DFT results

TiV2RuN4 (space group P-3m1)
functional: rev-vdW-DF2
volume: 9.1 Å³ per atom